DFT results

Crystal	Space group	Case	Theory	Remark	Result
ferroelectric orthorhombic hafnium(IV) oxide	-	Zr–Ta complex (Zr_Hf–Ta_Hf)	r2SCAN	some electrons of Ta_Hf(-3) may be the host's own	binding energy (energy cost of separating the pair) for (Ta_Hf-Zr_Hf)′′′ formed from Ta_Hf′′′ + Zr_Hf× 0.15 eV
alpha-calcium difluoride	-	Y–Na complex (Y_Ca–Na_Ca)	r2SCAN	-	binding energy (energy cost of separating the pair) for (Na_Ca-Y_Ca)• formed from Na_Ca× + Y_Ca• 0.13 eV; binding energy (energy cost of separating the pair) for (Na_Ca-Y_Ca)× formed from Na_Ca′ + Y_Ca• 0.57 eV
alpha-aluminum(III) oxide	#167	Hf–F complex (Hf_Al–F_O)	PBE0	-	binding energy (energy cost of separating the pair) for (F_O-Hf_Al)•• formed from F_O• + Hf_Al• -0.57 eV; binding energy (energy cost of separating the pair) for (F_O-Hf_Al)• formed from F_O• + Hf_Al× 0.22 eV; binding energy (energy cost of separating the pair) for (F_O-Hf_Al)× formed from F_O• + Hf_Al′ 1.32 eV; binding energy (energy cost of separating the pair) for (F_O-Hf_Al)′ formed from F_O′ + Hf_Al× 2.29 eV; binding energy (energy cost of separating the pair) for (F_O-Hf_Al)′′ formed from F_O′ + Hf_Al′ 2.51 eV
AlAs (aluminium arsenide)	-	vacancy–Be complex (V_Al–Be_Al)	HSE06	the host may rearrange around Be_Al–v_Al(0); Be_Al–v_Al can rearrange into a lower defect; v_Al can rearrange into a lower defect	binding energy (energy cost of separating the pair) for neutral defects 1.16 eV
monoclinic gallium sesquioxide	-	Zn–C complex (Zn_Ga–C_O)	HSE06	-	binding energy (energy cost of separating the pair) for Fermi level in the middle of the gap 2.27 eV; binding energy (energy cost of separating the pair) for Fermi level at the conduction band minimum -1.03 eV; binding energy (energy cost of separating the pair) for neutral defects 1.70 eV
monoclinic InGaZnO₄ (indium gallium zinc oxide)	#10	Si–Si complex (Si_Ga–Si_Ga), an ordered alloy	HSE06	-	binding energy (energy cost of separating the pair) for (Si_Ga-Si_Ga)•• formed from Si_Ga• + Si_Ga• 0.09 eV
α-quartz silicon(IV) oxide	-	Ga–Ga complex (Ga_Si–Ga_Si)	HSE06	-	binding energy (energy cost of separating the pair) for (Ga_Si-Ga_Si)× formed from Ga_Si× + Ga_Si× 0.84 eV; binding energy (energy cost of separating the pair) for (Ga_Si-Ga_Si)′ formed from Ga_Si′ + Ga_Si× 0.78 eV; binding energy (energy cost of separating the pair) for (Ga_Si-Ga_Si)′′ formed from Ga_Si′ + Ga_Si′ -1.22 eV
zinc-blende GaAs	F-43m	N on As's site next to Zn on Ga's site	HSE06	-	binding energy (energy cost of separating the pair) for (N_As-Zn_Ga)′ formed from N_As× + Zn_Ga′ 0.26 eV
anatase TiO2	I41/amd	N on O's site next to N on O's site	HSE06	N_O–N_O(+8) has rearranged away from the named sites; N_O–N_O(+8) may not be converged; the host may rearrange around N_O(+7); N_O(+7) may not be converged; a level of N_O–N_O may be missing	binding energy (energy cost of separating the pair) for Fermi level at the host's own trapped hole's level -7.09 eV
baddeleyite (zirconium(IV) oxide)	-	Nb–Ga complex (Nb_Zr–Ga_Zr)	PBE0	-	binding energy (energy cost of separating the pair) for (Ga_Zr-Nb_Zr)• formed from Ga_Zr× + Nb_Zr• 0.15 eV; binding energy (energy cost of separating the pair) for (Ga_Zr-Nb_Zr)× formed from Ga_Zr′ + Nb_Zr• 0.38 eV; binding energy (energy cost of separating the pair) for (Ga_Zr-Nb_Zr)′ formed from Ga_Zr′ + Nb_Zr× 0.09 eV; binding energy (energy cost of separating the pair) for (Ga_Zr-Nb_Zr)′′ formed from Ga_Zr′ + Nb_Zr′ -0.08 eV
cubic C (carbon)	#227	O–O complex (O_C–O_C)	r2SCAN	-	binding energy (energy cost of separating the pair) for (O_C-O_C)•• formed from O_C• + O_C• 4.19 eV; binding energy (energy cost of separating the pair) for (O_C-O_C)• formed from O_C× + O_C• 4.72 eV; binding energy (energy cost of separating the pair) for (O_C-O_C)× formed from O_C× + O_C× 4.64 eV; binding energy (energy cost of separating the pair) for (O_C-O_C)′ formed from O_C′ + O_C× 4.60 eV; binding energy (energy cost of separating the pair) for (O_C-O_C)′′ formed from O_C′ + O_C′ 3.73 eV
HfSiO4	I41/amd	Y on Hf's site next to a vacancy of O	HSE06	-	binding energy (energy cost of separating the pair) for Fermi level at the valence band maximum 0.67 eV; binding energy (energy cost of separating the pair) for Fermi level in the middle of the gap 0.41 eV; binding energy (energy cost of separating the pair) for neutral defects 3.45 eV
hexagonal lanthanum sesquioxide	-	vacancy–Zr complex (V_La–Zr_La)	HSE06	-	binding energy (energy cost of separating the pair) for (Zr_La-V_La)′′ formed from Zr_La• + V_La′′′ 0.69 eV
bixbyite diindium trioxide	#206	vacancy–Zn complex (V_O–Zn_In)	HSE06	-	binding energy (energy cost of separating the pair) for Fermi level in the middle of the gap 1.36 eV; binding energy (energy cost of separating the pair) for Fermi level at the conduction band minimum 1.28 eV; binding energy (energy cost of separating the pair) for neutral defects 3.07 eV
GaN (gallium mononitride)	-	F–C complex (Fᵢ–C_Ga)	HSE06	C_Ga–F_i can rearrange into a lower defect; F_i can rearrange into a lower defect	binding energy (energy cost of separating the pair) for (C_Ga-Fᵢ)• formed from C_Ga• + Fᵢ× 1.73 eV; binding energy (energy cost of separating the pair) for (C_Ga-Fᵢ)× formed from C_Ga• + Fᵢ′ 1.51 eV
AlN (aluminium nitride)	-	Zn–Zn complex (Zn_Al–Zn_Al)	PBE0	-	binding energy (energy cost of separating the pair) for (Zn_Al-Zn_Al)• formed from Zn_Al× + Zn_Al• 0.26 eV; binding energy (energy cost of separating the pair) for (Zn_Al-Zn_Al)× formed from Zn_Al× + Zn_Al× 0.11 eV; binding energy (energy cost of separating the pair) for (Zn_Al-Zn_Al)′ formed from Zn_Al′ + Zn_Al× 0.28 eV; binding energy (energy cost of separating the pair) for (Zn_Al-Zn_Al)′′ formed from Zn_Al′ + Zn_Al′ -0.63 eV